Calculated properties

According to DFT-HSE06, Ca4AgCuN2 (#38) has a computed E_g of 0.00 eV.
At the DFT-HSE06 level, a neutral Sn vacancy defect in AgInSn (#10) (24-atom simulation cell, with respect to the elemental phases) (remark: doubtful: it includes the strain energy of another functional's geometry) shows an E_form of 0.53 eV.
According to DFT-HSE06, a neutral Y vacancy defect in YFePd6 (#123) (32-atom simulation cell, with respect to the elemental phases) (remark: doubtful: it includes the strain energy of another functional's geometry) has an E_form of 5.54 eV.
According to DFT-PBEsol, Hf substituting for Zr in ZrMoO4 (I41/amd) (1 in 4) has a total magnetic moment per cell of 8 μB and a maximum local spin moment of 1.377 μB.
At the DFT-HSE06 level, TaMo (#99) shows a computed E_g of 0.00 eV.
According to DFT-PBEsol, Fr2HCl (R-3m) has a bulk modulus K of 11 GPa.
At the DFT-r2SCAN level, the (010) surface of TiRh2 (Cmmm) (11.8 Å film) shows a computed E_g of 0.00 eV.
At the DFT-r2SCAN level, a Re-for-Cu substitution in Ba2CuO3 (#71) (1 out of 5) (remark: doubtful) shows a maximum local spin moment of 0.438 μB.
At the r2SCAN+SOC level, MnAl5 (10-10) (#189) (4.0 Å thick film) (remark: doubtful) shows a workfunction of 4.16 eV.
According to DFT-PBEsol, ScHf4Zn5 (110) (#123) (6.9 Å thick film) has a D(E) averaged from about 0.2 eV below to about 0.2 eV above E_F of 1.030 states/eV per atom.
At the DFT-HSE06 level, As substituting for S (next to 3 Re) in Re3SnS4Te4 (R3m) (1 in 16) shows a D(E) averaged from about 0.4 eV below to about 0.4 eV above E_F of 0.317 states/eV per atom.
According to DFT-HSE06, a neutral Te vacancy defect (next to 3 Sb) in a sheet of ScSbSe2Te (30-atom simulation cell, with respect to the elemental phases) (remark: doubtful: it includes the strain energy of another functional's geometry) has an E_form of 1.73 eV.
According to r2SCAN+D3(BJ), W2IrRh (100) (#139) (3.9 Å thick film) has a workfunction of 4.51 eV.
At the MS0 level, K2TiBr4I2 (#12) (remark: doubtful: it includes the strain energy of another functional's geometry) shows a formation energy of -1.53 eV atom⁻¹.
According to r2SCAN+D3(BJ)-ATM, La2LuScO6 (11-20) (#187) (3.8 Å thick film) has a CBM depth below vacuum of 1.69 eV.
According to DFT-HSE06, Sc3Zr2N4 (10-11) (#166) (5.5 Å thick film) (remark: doubtful: it includes the strain energy of another functional's geometry) has a surface energy per unit area of 2.50 J/m².
At the DFT-PBEsol level, a neutral Pt-on-In antisite defect (3-fold site) in BaPtIn5 (#123) (28-atom simulation cell, with respect to the elemental phases) shows an E_form of 0.65 eV.
According to DFT-r2SCAN, a Ga-for-Ge substitution (next to 5 Ni and 4 Pt) in PtNi3Ge2 (#99) (1 out of 8) has a ΔE_sub of -0.37 eV.
According to DFT-r2SCAN, a Sb-for-Ca substitution in Ba2CaSeO6 (#225) (1 out of 4) has an a-axis lattice constant of 8.267 angstrom, an average bond length at the dopant site (6 nearest neighbors) of 2.207 angstrom and a volume change per atom of 2.352 %.
According to GAM, a neutral Ru vacancy defect in Sr3Ru4Sn4 (#121) (simulation box of 33 atoms) has a D(E) averaged from about 0.4 eV below to about 0.4 eV above E_F of 0.699 states/eV per atom.
At the DFT-HSE06 level, Ag2MnCr2S6 (010) (#12) (10.2 Å thick film) shows a computed E_g of 1.03 eV.
According to OFR2, a Na-for-vanadium substitution in magnesium orthovanadate (#64) (1 out of 4) has a total magnetic moment per cell of 4 μB and a maximum local spin moment of 0.749 μB.
At the vdW-DF3-opt2 level, La4GeP2 (Cmcm) (remark: doubtful: it includes the strain energy of another functional's geometry) shows a formation energy of -1.17 eV atom⁻¹.
At the DFT-HSE06 level, La3Rh2NiSn3 (10-10) (#189) (19.4 Å thick film) shows a workfunction of 2.53 eV.